| crystal | theory | remark | result |
|---|---|---|---|
| cyclo[C(CH(CH2)(CH3))CHCHC(CH3)CHCH](ads) → cyclo[C(C(CH2)(CH3))CHCHC(CH3)CHCH](ads) + H(ads) on Ru(10-15) | optB88-vdW//rev-vdW-DF2 | the same calculation in rev-vdW-DF2 missed its lab check | energy barrier for the surface reaction from the adsorbed initial state 0.44 eV |
| scission of surface-bound Al(CH3)2I into surface-bound Al(CH3)I and CH3 on Mo(321) | optB88-vdW//rev-vdW-DF2 | the same calculation in rev-vdW-DF2 missed its lab check; the saddle is mainly another motion than the bond's breaking; a reactant or product has no intact minimum; further bonds break past the saddle | energy barrier for the surface reaction from the adsorbed initial state 0.01 eV; apparent activation energy relative to the gas-phase reactant -3.01 eV |